Calculated properties

Ta (Im-3m), P migration by the interstitial mechanism, under 1 bar each of PH3 and H2, as if the solution stayed dilute and no compound formed / RPBE + harmonic transition-state theory on rescaled r²SCAN geometries and vibrations (remark: not checked against measurements) / log₁₀ of the permeability Φ (atoms m⁻¹ s⁻¹) at 100 °C: 5.4 / log₁₀ of the permeability Φ (atoms m⁻¹ s⁻¹) at 400 °C: 13.4
pristine In₀.₅Ga₀.₅As(110), O atom (bonded to H and C, and to Ga of the surface) of intact adsorbed MeOH, θ = 0.69 nm⁻² / r²SCAN ΔSCF on r²SCAN+rVV10 geometries (remark: not checked against measurements; the alloy is an ordered stand-in) / O 1s XPS chemical shift referenced to gaseous methanol (O bonded to H and C): -0.75 eV / initial-state part of the O 1s shift (relative to O bonded to H and C in gaseous MeOH): 2.20 eV / final-state (screening) part of the O 1s shift (relative to O bonded to H and C in gaseous MeOH): -2.95 eV
aqueous HF + H₃PO₄ etch step that breaks the Si-O bond of the SiO₂ model cluster Si(OH)F₂-OSi(OH)₃, 3 extra explicit H2O, [preassociated etchant] = 1 M, associative mechanism / B3LYP-D4/C-PCM (remark: this method missed its lab check) / G(top) − G(bottom) at 25 °C for the two points that set the ωB97M-V barrier: 29.7 kJ/mol
the aqueous oxidation of the Si-C bond of SiF3-CH2SiH3 (a cluster model of SiC or SiCO) by peracetic acid, 3 further explicit waters, etchant at 1 mol/L, multistep oxidation / B3LYP-D4/C-PCM (remark: this method missed its lab check) / G(top) − G(bottom) at 25 °C for the two points that set the ωB97M-V barrier: 105.8 kJ/mol
fully H-covered Ge(111) (one terminal H per top Ge), Mo atom (in ClMoO2; bonded to 2 O and Cl, and to Ge of the surface) of the adsorbed product of the step Ge-H* + MoO2Cl2 → Ge-MoO2Cl* + HCl, θ = 0.80 nm⁻² / r²SCAN ΔSCF on r²SCAN+rVV10 geometries (remark: not checked against measurements; the product may have lower forms; less sure, as electrons probably drifted into a level that the hole pulls down; less sure for a transition metal in a compound) / EB(Mo 3d5/2) − EB(Mo 3d5/2, Mo bonded to 2 O and 2 Cl in MoO₂Cl₂ gas): -4.25 eV / Mo 3d5/2 XPS shift, final-state part (ref. Mo bonded to 2 O and 2 Cl in MoO₂Cl₂ gas): -2.92 eV
unmodified titanium (0001), ordered monolayer of the thiol C12H26S (R-SH → RS* + ½ H2, R = dodecyl), 1-molecule cell, 4.49 molecules/nm² / BEEF-vdW on rev-vdW-DF2 geometries (remark: not checked against measurements; r2SCAN+rVV10's magnetism here may be an artefact) / work function Φ of the uncoated substrate: 4.54 eV
La on Hf's site near the interface of monoclinic HfO2(001) on amorphous SiO2, 0.9 Å into the monoclinic HfO2 from interface 2, at a site bonded to 7 O, Fermi level at the VBM of monoclinic HfO2, against double hcp La and hcp Hf / hybrid DFT (HSE06) (remark: one site in one model; a hybrid's energy for a metal is a doubtful reference; not checked against measurements) / defect formation energy in charge state +1: 1.19 eV / defect formation energy in charge state 0: 2.71 eV / defect formation energy in charge state -1: 4.17 eV
reaction Al(C2H5)3* → Al(C2H5)2* + C2H5* on Al-terminated γ-TiAl(110) precovered with 2.9 CH3CH(CH3)O per nm², 1.37 nm² of surface per periodic cell / harmonic transition-state theory on RPBE//rev-vdW-DF2 (remark: it may split as it lands; the saddle has no imaginary mode on a rigid slab; may be too fast, as any rise to the separated fragments isn't counted; the reactant is unbound in this method, so this means little) / base-10 logarithm of the forward reaction rate constant in s⁻¹ at 200 °C: 8.3 / base-10 logarithm of the forward reaction rate constant in s⁻¹ at 300 °C: 8.9 / base-10 logarithm of the forward reaction rate constant in s⁻¹ at 400 °C: 9.3